{"compound": "the gas-phase dissociative ionization e⁻ + GaCl2(Me-amd) → GaCl2⁺ + Me-amd + 2 e⁻", "system": "Me-amd: N,N'-dimethylacetamidinato", "method": "ωB97M-V//ωB97X-D3(BJ)", "remark": "not checked against measurements", "thermochemical reaction threshold ΔE(0 K) [eV]": 12.23}
{"compound": "amorphous InGaZnO4", "system": "In atom (bonded to 6 O; 3.82 Å from the defect) at an O vacancy (charge 0; the missing O was bonded to 1 In and 2 Ga; nearest metals Ga at 1.6 Å, Ga at 1.8 Å, In at 2.3 Å, Zn at 2.9 Å and Zn at 3.0 Å)", "method": "HSE06 on r²SCAN geometries", "remark": "such values missed their lab check, which had only other elements; a learned potential made the glass", "¹¹⁵In C_Q [MHz]": 179}
{"compound": "unmodified β-Ga2O3(010) surface", "system": "reaction Ga* + CH3SH(g) → Ga(SCH3)* + H* (on O) at a top Ga atom (originally bonded to 3 O), 1.37 nm^2 surface supercell", "method": "ωB97M-V//r²SCAN+rVV10", "remark": "not checked against measurements; the surface is metastable, as it has a lower form", "reaction energy of the ligand's uptake [eV]": -3.24}
{"compound": "Co(CH2CHCH2)(CO)3/CoSi2(111) (Si-terminated)", "method": "r²SCAN+rVV10//rev-vdW-DF2", "remark": "the same calculation in rev-vdW-DF2 missed its lab check; an adsorbed state has a lower form, perhaps behind a barrier", "adsorption energy E_ads (negative = bound) [eV]": -0.62, "formation energy relative to Co(s), CH4(g), H2O(g) and H2(g) [eV]": 9.80}
{"compound": "reaction Ni(dmap)* → Ni(CH3N(CH3)CH2C(CH3)O)* + H* on Ni-terminated δ-Ni2Si(100) (axes b < a < c)", "system": "dmap: 1-dimethylamino-2-propoxide", "method": "RPBE//rev-vdW-DF2", "activation energy from the adsorbed reactant [eV]": 0.84}
{"compound": "Zn(C2H5)2(ads) → Zn(C2H5)(ads) + C2H5(ads) on Zn-covered Mo(110), initial Zn coverage 14.3 atoms nm⁻²", "system": "cell cross-section 1.12 nm^2", "method": "rev-vdW-DF2", "zinc-carbon distance in the activated complex (bond being broken) [angstrom]": 2.52, "ν‡ (magnitude of the imaginary frequency, fixed slab) [cm⁻¹]": 42, "net Bader charge on the adsorbate in the activated complex [e]": -0.21, "ZPE correction to Ea,fwd [eV]": 0.00}
{"compound": "gas-phase dissociative ionization e⁻ + Ir(EtCp) → Ir⁺ + EtCp + 2 e⁻", "method": "CCSD(T)//ωB97X-D3(BJ)", "remark": "not checked against measurements; a large triples correction; includes a large, rough spin-orbit shift; a ground state's spin is unsure", "thermochemical reaction threshold ΔE(0 K) [eV]": 11.77}
{"compound": "dissociative electron ionisation of an isolated SiF(OSiH3) molecule into SiF⁺, neutral SiH3O and 2 outgoing electrons", "method": "PBE0-D3(BJ)//ωB97X-D3(BJ)", "remark": "not checked against measurements", "thermochemical reaction threshold ΔE(0 K) [eV]": 12.98}
{"compound": "diamond cubic elemental silicon", "space_group": "Fd-3m, no. 227", "system": "Se-Se pair (Se_Si–Se_Si), total magnetization (μB): 0 for q = +2, 1 for q = +1", "method": "HSE06", "remark": "such values missed their lab check", "relaxation energy in charge state +2, from the equilibrium geometry of charge state +1 [eV]": 0.02, "dimensionless Huang–Rhys coupling constant S for the defect relaxing in charge state +2 from its charge +1 geometry": 1.0, "accepting-mode phonon energy ħΩ for charge state +2, along the +2/+1 configuration coordinate [meV]": 23, "relaxation energy in charge state +1, from the equilibrium geometry of charge state +2 [eV]": 0.02, "dimensionless Huang–Rhys coupling constant S for the defect relaxing in charge state +1 from its charge +2 geometry": 0.99, "accepting-mode phonon energy ħΩ for charge state +1, along the +2/+1 configuration coordinate [meV]": 23}
{"compound": "amorphous SiO2 with 4.1 OH per nm²", "system": "reaction Mo(CO)6 → Mo(CO)5* + CO at a full inhibitor layer of HCOOH (bound by HCOOH + OH* → CHO2* + H2O; 4.1 per nm²), 1.45 nm² cell, gas at 10 Pa", "method": "transition-state theory on optB88-vdW//r²SCAN+rVV10", "remark": "not checked against measurements; an unconfirmed saddle; one patch of a glass that a learned potential made; the slab has a lower form; with estimated vibrations", "decadic logarithm of the rate coefficient in s⁻¹ for reaction out of the adsorbed state at 250 °C": -0.5}
{"compound": "*MoO(OH)Cl2 → *MoOCl2 + *OH on the Si-terminated (110) facet of Mo5Si3", "method": "harmonic transition-state theory on RPBE//rev-vdW-DF2", "remark": "the barrier may be far too high, as the path may not begin at the reactant's lowest pose; no saddle, as the path falls straight to the products", "log10 of the reverse reaction rate per site in s⁻¹ at unit coverages and 300 °C": 7.2}
{"compound": "MAX-phase GaNTi2", "system": "r2SCAN-relaxed structure", "method": "r²SCAN with spin–orbit coupling", "product of bulk resistivity and electron mean free path for current along a, with constant mean free path [×10⁻¹⁶ Ω m²]": 16.1, "ρ₀λ product along c (constant mean free path approximation) [×10⁻¹⁶ Ω m²]": 14.2, "resistivity-mean free path product ρλ in the constant-λ approximation (from the orientationally averaged conductivity) [×10⁻¹⁶ Ω m²]": 15.4}
{"compound": "bare Ru(0001)", "system": "reaction [C2F3O2]* + HfCl4 → Cl* + [C2F3O2]HfCl3* at a full inhibitor layer of CF3COOH (bound by CF3COOH → C2O2F3* + ½ H2; 6.3 per nm²), less one molecule per cell,, 1.57 nm² cell", "method": "r²SCAN+rVV10", "remark": "not checked against measurements", "ΔE_rxn (separated reactants → adsorbed products) [eV]": -1.08}
{"compound": "3C-carborundum", "system": "C-site Cl (Cl_C), charge-state-specific ground-state geometry", "method": "HSE06", "remark": "not checked against measurements", "change in defect formation energy at -1.5% volumetric strain under hydrostatic deformation, charge state +2, Fermi level at the VBM [meV]": 232, "change in defect formation energy at +1.5% volumetric strain under hydrostatic deformation, charge state +2, Fermi level at the VBM [meV]": -229, "strain-induced shift in formation energy under -2% in-plane biaxial strain on (001), q = +2, EF = E_VBM [meV]": 556, "strain-induced shift in formation energy under +2% in-plane biaxial strain on (001), q = +2, EF = E_VBM [meV]": -131, "formation energy change ΔE_form at the VBM for defect charge +2 (uniaxial stress ∥ [110], -1% strain) [meV]": 242, "formation energy change ΔE_form at the VBM for defect charge +2 (uniaxial stress ∥ [110], +1% strain) [meV]": -32}
{"compound": "amorphous Al2O3 with 7.2 OH per nm²", "system": "H2 adsorbed on a full inhibitor layer of aniline (bound by aniline + OH* → C6H6N* + H2O; 4.5 per nm²), 1.11 nm² cell", "method": "r²SCAN+rVV10", "remark": "this method missed its lab check on layers' densities and losses; one patch of a glass that a learned potential made; the slab has a lower form", "energy of molecular adsorption, with negative values meaning bound [eV]": -0.06}
{"compound": "[Ga(H2O)6]³⁺(aq) + C6H5O3⁻(aq) ⇌ [Ga(C6H5O3)(H2O)4]²⁺(aq) + 2 H2O", "system": "ligand, in any protonation state: maltolate", "method": "ωB97M-V/C-PCM//B3LYP-D4 with no outer waters", "remark": "the same calculation in ωB97M-V/SMD missed its lab check", "log10 of the association constant at 25 °C": 37.4}
{"compound": "surface reaction Al(C2H5)2(ads) + CoCl2(ads) → Al(C2H5)2Cl(ads) + CoCl(ads) on Al/Co-terminated CoAl(110)", "method": "r²SCAN+rVV10//rev-vdW-DF2", "remark": "this method puts whole depositions too far uphill; the energy of spin polarization is rev-vdW-DF2's; the program warned about an electronic state; the slab's lower magnetic state isn't used", "reaction energy with each species adsorbed separately [eV]": 0.07}
{"compound": "gas-phase reaction AlH2(OiPr) → AlH2 + OiPr", "method": "CCSD(T)//PBE0-D3(BJ)", "remark": "not checked against measurements", "bond dissociation enthalpy at 298 K [kJ mol⁻¹]": 495.3}
{"compound": "reaction cyclo[CH2CH2CHCHCH]* → CpH* + H* on Si-terminated C54-TiSi2(111)", "method": "optB88-vdW//rev-vdW-DF2", "remark": "not checked against measurements", "reaction energy with each species adsorbed separately [eV]": 0.21}
{"compound": "Mo2C", "space_group": "Pbcn", "method": "r²SCAN", "clamped-ion B under isotropic strain [GPa]": 315}
{"compound": "SiMe3(NHSiMe3) adsorbed on a free monolayer of MoS2, with one top S in 16 missing", "system": "non-dissociative adsorption, θ = 0.72 nm⁻²", "method": "r²SCAN+rVV10", "adsorbate net charge from Bader analysis [e]": -0.01, "vacuum level shift upon adsorption [eV]": -0.02}
{"compound": "Th at the Ir(111)/TaN(0001) coincidence interface with Ta-terminated WC-type TaN", "system": "solute on the most open Ir site, one per 1.02 nm², 16:13 cell match, 13.9° rotation, TaN strain 2.7% and 2.7%", "method": "r²SCAN", "remark": "not checked against measurements; an idealized interface, with no sites tried inside the TaN", "impurity segregation energy with respect to the substitutional position in bulk Ir (negative = attractive) [eV]": 1.07}
{"compound": "La on Si's site in a stack of amorphous SiO2 between Ru(0001) electrodes with 1.1 more O per nm²", "system": "4.5 Å from the electrode's outer plane at interface 1, in the amorphous SiO2, at a site bonded to 4 O, 10.5×10¹³ per cm²", "method": "HSE06", "remark": "one site in one model; the defect moves or rebonds away from this site; includes another atom's leaving its site; run without spin", "charge state adopted at the electrode's Fermi energy [e]": -1, "Bader electron transfer from the defect to the electrode": -0.61, "d_min of the La atom (bond to O) [angstrom]": 2.16, "Bader effective charge of the La atom (negative = electrons gained) [e]": 2.24}
{"compound": "gas-phase ion-pair formation e⁻ + Al(NMe2)3 → Al(NMe2)2⁺ + NMe2⁻ + e⁻", "method": "B2GP-PLYP-D3(BJ)//ωB97X-D3(BJ)", "remark": "not checked against measurements", "thermochemical reaction threshold ΔE(0 K) [eV]": 9.71}